Calculated properties

The (010) face of Au3In5Sb (No. 44) (film 13.9 angstroms in thickness) was studied in PBEsol, where its E_surf equals 0.68 J m⁻².

The (11-20) face of Pb4SnSSe4 (No. 160) (film 6.4 angstroms in thickness) was studied in PET-MAD-S 1.6 (machine-learned potential), where its E_surf equals 0.48 J m⁻².

The (11-20) face of RbGdO2 (No. 166) (film 7.0 angstroms in thickness) was studied in r2SCAN, where its E_surf equals 0.96 J m⁻².

Within rVV10+SOC, the (10-11) face of Li6UO6 (hexalithium uranate) (No. 166) (film 15.5 angstroms in thickness) (remark: doubtful: it includes the strain energy of another functional's geometry) is found to have an E_surf of 0.60 J m⁻².

Within PET-OMAD-S (machine-learned potential), the (110) surface of HfZr2CN2 (I4/mmm) (9.1 Å film) is found to have an E_surf of 1.55 J m⁻².

The (100) face of BeHgS2 (No. 31) (film 7.4 angstroms in thickness) was studied in vdW-DF3-opt1 (remark: doubtful: it includes the strain energy of another functional's geometry), where its E_surf equals 0.42 J m⁻².

Within r2SCAN, the (110) face of TaCo (No. 63) (film 12.7 angstroms in thickness) is found to have an E_surf of 2.78 J m⁻².

The (11-20) face of MgPb2Sn2S5 (No. 160) (film 4.0 angstroms in thickness) was studied in LDA (remark: doubtful: it includes the strain energy of another functional's geometry), where its E_surf equals 0.38 J m⁻².